r2SCAN + transition-state theory with a kT/h prefactor gives a Si dangling bond (backed by three Si, a centre of the Pb family) near the interface of Si4O5N2 on (001) silicon (0.9 Å into the Si from interface 1, total charge 0, reaction: Si-H + HF → Si-F + H2) (remark: one path at one site in one model; not checked against measurements) a common logarithm of the zero-point-corrected back-reaction rate in s⁻¹ at 125 °C of -11.4 and a common logarithm of the zero-point-corrected back-reaction rate in s⁻¹ at 400 °C of -1.3.
RPBE + transition-state theory with a kT/h prefactor gives a Si dangling bond (backed by three Si) near the interface of Al2O3 on Si(001) (0.9 Å into the Si from interface 1, the upper (001) face of Si against Al2O3, total charge 0, reaction: Si-H → bare Si + H in a nearby bond) (remark: one path at one site in one model; the products have a lower arrangement; the same calculation in HSE06 missed its lab check) a common logarithm of the zero-point-corrected back-reaction rate in s⁻¹ at 125 °C of 9.7 and a common logarithm of the zero-point-corrected back-reaction rate in s⁻¹ at 400 °C of 11.2.